Computed values

splitting of the SiHF-Si bond by NH2O⁻ at a (100)-type edge atom of a water-solvated ten-atom silicon cage with dangling bonds saturated by hydrogen, 3 added explicit waters, c(etchant) = 1 mol/L, along the associative path; B3LYP-D4/C-PCM (remark: this method missed its lab check; another path, with a much lower barrier, may be taken instead); Gibbs energy rise at 25 °C (between the two points that set ωB97M-V's barrier) 65.5 kJ/mol
HI on CO-precovered Rh(111) (9.9 CO/nm²), simulation cell of 1.01 nm² in the surface plane; rev-vdW-DF2 (remark: this method missed its lab check on clean surfaces; the layer rearranges into a higher form than its reference, and a lower one may exist; an adsorbed state may be short-lived); change in adsorption energy from the clean surface (positive if weaker) 0.20 eV
alpha-quartz SiO2 [No. 154], Mg_Si-Li_i associate, net spin moment: 1 μB for charge +2, 2 μB for charge +1, metastable defect configuration for charge +1; DD-r2SCAN (remark: it has rearranged away from the named sites; the same atoms are lower as another defect; a lower electronic state was found; one vibration describes it poorly; the carrier changes its orbital on the way; from an extrapolated curve; such barriers missed their lab check, and real ones can be far lower); classical capture barrier from the configuration-coordinate curves (electron capture at charge +2) 0.66 eV; classical capture barrier from the configuration-coordinate curves (hole capture at charge +1) 1.17 eV
gaseous MnCp(C2Me2)(CO), name: (2-butyne)(carbonyl)(cyclopentadienyl)manganese; r2SCAN-D4//ωB97X-D3(BJ) (remark: the singlet is spin-contaminated, so the true gap may differ much; a ground state's spin is unsure); electronic energy of the singlet relative to the triplet -0.04 eV
ordered Mg0.75Cd0.25Te [No. 215], O_i defect, ordered alloy; DD-RSH-CAM; distance from the O atom to its nearest neighbour, Te (charge +1) 1.92 Å; distance from the O atom to its nearest neighbour, Mg (charge 0) 1.92 Å; distance from the O atom to its nearest neighbour, Mg (charge -2) 1.92 Å
amorphous SiO2 on amorphous InGaZnO4 (model 2), O atom (bonded to 1 Si at 1.60 Å and 1 In at 2.08 Å with an angle of 135°; 2.4 Å from the defect's centre; 0.7 Å into the amorphous SiO2 from the interface) at interstitial H (charge +1; 0.6 Å into the amorphous InGaZnO4 from the interface) in a stack; HSE06 ΔSCF (remark: atoms' shifts narrowly missed their lab check; one small model of the interface; atoms move off their sites); core-level O 1s binding-energy shift (relative to the same atom without the defect) 1.02 eV
P on Si's site with added H near the interface of nitrided SiO2 on the polar faces of 4H-SiC, 0.7 Å into the 4H-SiC from interface 1, the Si face, (0001), of 4H-SiC against nitrided SiO2; TASK (remark: one site in one model; a metastable level in HSE06; its depth differs with its charge; the same calculation in HSE06 missed its lab check); transition level above valence band of 4H-SiC (+2/+1) 1.32 eV
β-Si3N4(0001) with 6.0 OH/nm² and 6.0 NH/nm², gain peak (mostly the symmetric C-H stretch of CH3 bonded to Si) in the infrared difference spectrum (after less before, reacting groups only, field normal to the surface, 20 cm-1 line width) of the step O-H* + SiMe3(NMe2) → O-SiMe3* + HNMe2, lateral cell size 1.5 nm²; r2SCAN+rVV10 (remark: such values missed their lab check in r2SCAN+rVV10; the product may have lower forms); harmonic wavenumber 3007 cm-1